DFT results

1. Cu3Au-type PdAu3: DFT (LDA) density of states within about 0.2 eV of the Fermi level 0.361 states/eV per atom, mean Fermi velocity 8.830 10⁵ m/s
2. 4H-silicon carbide (#186), +1% biaxial strain in the (0001) plane: DFT (PBE) hole mass (harmonic mean over directions) 0.611 m_e, energy relative to the unstrained cell 3.667 meV/atom, mean in-plane stress, positive in tension 5.567 GPa [lab value: unstrained SiC (4H, P63mc): hole mass = 1 m_e (300 K)]
3. Cd2SSe (P-6m2), +1.2% biaxial strain in the (0001) plane: DFT (r2SCAN) strain normal to the (0001) plane -0.919 %
4. Cd3ZnTe2Se2 (#38), -3.6% uniaxial strain along [001], other dimensions held: GLLB-SC hole mass (harmonic mean over directions) 0.227 m_e
5. t-selenium: PBE+D3 (remark: doubtful: it relaxed to a cell whose proportions differ from the given one's by over 8%) lowest optical phonon at the zone centre (negative if imaginary) 117.5 cm⁻¹
6. RbBC7 (#38): DFT (PBEsol) density 2.417 g/cm³, mean distance to the nearest neighbour 1.628 Å, lattice constant a 5.598 Å, lattice constant b 5.054 Å, lattice constant c 8.757 Å, mean distance from the Rb site to its 12 nearest neighbours 3.164 Å
7. W3Ti2Al4 (C222): EAM (force field) lowest optical phonon at the zone centre (negative if imaginary) 41.71 cm⁻¹
8. Li2TaNbO6 (#5): revPBE hole mass (harmonic mean over directions) 1.605 m_e
9. Hf4PtSi3 (#6), +4.5% biaxial strain in the (001) plane: DFT (r2SCAN) density of states within about 0.2 eV of the Fermi level 0.574 states/eV per atom
10. In4PAs2Sb (#25): HSE03 theoretical band gap 0.0 eV
11. LaSi2TaO8 (#119): SevenNet-0+D3(BJ) (machine-learned potential) shear modulus (Hill average) 64.09 GPa, Young's modulus (Hill average) 173.0 GPa, elastic constant C11 349.5 GPa, elastic constant C12 67.51 GPa, elastic constant C13 128.2 GPa, elastic constant C33 389.9 GPa
12. W2SeTe3 (P3m1), -1.6% biaxial strain in the (0001) plane: PBE+D3(BJ) lowest optical phonon at the zone centre (negative if imaginary) 28.90 cm⁻¹
13. L21 VCo2Sn: DFT (PBE) density of states within about 0.2 eV of the Fermi level 0.933 states/eV per atom, mean Fermi velocity 1.643 10⁵ m/s, spin polarisation near the Fermi level 86.47 %, largest spin moment on one atom 1.049 μB
14. AlB3N4 (Imm2), at 2 GPa: HSE06@PBE theoretical smallest direct gap 4.003 eV
15. GeSi2O6 (#5): PET-MAD-S 1.6 (machine-learned potential) volume 13 Å³ per atom
16. TiWAl6 (#123): PET-MAD-S 1.6 (machine-learned potential) (remark: without LO-TO splitting) highest zone-center phonon frequency 382 cm⁻¹